Calculations on gold at the indium position in bixbyite diindium trioxide (Ia-3) (charge +1, spin 1/2, on the In site with 6 O at a mean 2.18 Å, about Ci symmetry, nucleus: In with 6 O at 2.12 to 2.27 Å, 3.35 Å from the atom with the most spin, mean of 2 alike) with PBEsol on HSE06 geometries (remark: this charge is never the stable one) yield a quadrupole coupling eQVzz/h of ¹¹⁵In of 144 MHz and a net spin on the atom (in its Voronoi cell) of 0.000 electrons.
Calculations on N on P's site next to O on P's site in zinc-blende InP (F-43m) (charge -1) with r2SCAN meta-GGA yield a Bader charge of In (one atom 4.2 Å from the defect's centre, the higher in value of 2 sorts there) of 1.00 e, a Bader charge of In (mean over 2 atoms 4.4 Å from the defect's centre, the lower in value of 2 sorts there) of 0.81 e, a Bader charge of In (one atom 4.4 Å from the defect's centre, the higher in value of 2 sorts there) of 0.96 e, a Bader charge of P (mean over 2 atoms 5.2 Å from the defect's centre) of -0.83 e, a Bader charge of P (mean over 2 atoms 5.3 Å from the defect's centre) of -0.83 e and a Bader charge of In (mean over 2 atoms 5.5 Å from the defect's centre) of 0.81 e.